Computed values

Ti<sub>2</sub>HfN<sub>3</sub> in P-3m1, trigonal, double counting: following, bands: r2scan, kelvin: 600, wavelength: 5000 by r2SCAN+DMFT at 600 K with no U on the anions -> E<sub>g</sub> from paramagnetic DMFT optics 0.0 eV, reflectance at a wavelength of 5000 nm from dynamical mean-field theory 96 %, DMFT absorption coefficient at 5000 nm 67.2 per μm, DMFT optical spectral weight below 0.5 eV relative to band theory 99 %, flat-surface solar absorptivity calculated by DMFT 24.2 %, DMFT luminous transmittance of a 10 nm thick metallic film 67 %